Q: What does r²SCAN+rVV10 give for a free-standing (111) film of 6 cation layers cut from monoclinic (P21/c) ZrO2 (bare, doped with 2 La for Zr and 1 O vacancy per 49 Å² cell, dopants in the middle layers) (remark: not checked against measurements)?
A: The solution energy (taking up hexagonal La2O3 and giving off monoclinic ZrO2) is 0.764 eV per La and the magnitude of the change on doping in the vacuum-level step is 0.46 eV.

Q: What does LDA on r²SCAN+rVV10 geometries give for an unsupported (1̄11) nanosheet comprising 6 cationic layers of m-Hf₀.₅Zr₀.₅O₂ (P21/c) (2×1 lateral cell, Hf and Zr alternating plane by plane, bare surfaces, 2 La on Hf sites and 1 O vacancy per 88 Å² cell, dopants in the middle layers) (remark: not checked against measurements)?
A: The solution energy (taking up hexagonal La2O3 and giving off monoclinic HfO2) is 0.920 eV per La and the magnitude of the change on doping in the vacuum-level step is 0.31 eV.

Task: estimate the r²SCAN+rVV10 result for a free-standing (010) film of 6 cation layers cut from polar orthorhombic (Pca21) HfO2 (polar axis c, 2×1 cell, bare, doped with 1 La for Hf and 1 interstitial H per 53 Å² cell, dopants in the middle layers) (remark: not checked against measurements).
Answer: solution energy (taking up hexagonal La2O3 and H2O and giving off monoclinic HfO2) -0.378 eV per La